DFT results

- SSn (Cmc2_1, No. 36): HSE06 + spin-orbit coupling n_i at 900 K 8.5e+15 cm⁻³
- Ga3LaO7Sr (Cmm2, No. 35): r2SCAN energy above hull (E_hull) 0.0 meV per atom, E_coh 5.53 eV per atom, calculated density 5.26 g cm⁻³ [experiment: Ga3LaO7Sr (P-421m): density = 5.25 g/cm³ (single crystal, 298 K, approximate, pink Er-doped crystal, specific gravity)]
- H4MgSr (Cmc2_1, No. 36), p-type conduction: r²SCAN + spin-orbit coupling highest power factor normalised by the relaxation time at 300 K with a Seebeck coefficient of magnitude no less than 100 microvolts per K 3.8 ×10¹⁰ W/(m K² s), highest power factor normalised by the relaxation time at 600 K with a Seebeck coefficient of magnitude no less than 100 microvolts per K 20 ×10¹⁰ W/(m K² s)
- Ag2Nb4O11 (Cc): r2SCAN highest longitudinal-optic (LO) polar mode frequency 884 cm^-1
- ZnInGaO4 (Cmcm): r2SCAN centroid of the Zn-projected phonon DOS 182 cm^-1, centroid of the In-projected phonon DOS 175 cm^-1, centroid of the Ga-projected phonon DOS 247 cm^-1, centroid of the O-projected phonon DOS 453 cm^-1
- Cd2CuGaS4 (Cm, No. 8), calculated at 300 K: r2SCAN intragrain lattice thermal conductivity along a for a grain size of 100 nm 1.3 W/(m K), single-grain lattice thermal conductivity κ_l (b axis, 100 nm grain) 2.0 W/(m K), lattice thermal conductivity along the c axis within a single 100 nm grain 1.3 W/(m K)
- Ba3SeS2 (Immm), at 300 K: r²SCAN+rVV10 median free path ℓ of the phonons that carry heat 53 nm, median v_g (heat carriers) 1.9 km/s, median phonon lifetime (heat-carrying modes) 25 ps
- AgBaScSe3 (P2_1/m, No. 11), calculated at 300 K: r²SCAN+rVV10 3rd-order/2nd-order force ratio in percent for thermal displacements with classical statistics 20, percentage contribution of four-phonon processes to the scattering of heat-carrying phonons 10, percentage of κ_lat carried by phonon coherences 11
- CuErS3Sr (Cmcm, No. 63): r²SCAN + spin-orbit coupling Seebeck coefficient at zero doping and T = 900 K -426 μV K⁻¹
- BrCl3K2Pd (Amm2, No. 38): r²SCAN+rVV10 mean K on-site force constant 32 N/m, mean Pd on-site force constant 216 N/m, mean Br on-site force constant 74 N/m, mean Cl on-site force constant 78 N/m
- Ca2ZrTiGe2O10 (P-1): HSE06 clamped-ion dielectric permittivity ε(∞) 3.69, refractive index 1.92, linear birefringence 0.123, below-bandgap Fresnel reflectance 0.099, electronic dipole polarizability 22.8 Å³ per formula unit
- CaF6FeSn (P4_2nm, No. 102): r²SCAN+U (remark: has imaginary modes; without LO-TO splitting) top zone-centre optical mode 467 cm^-1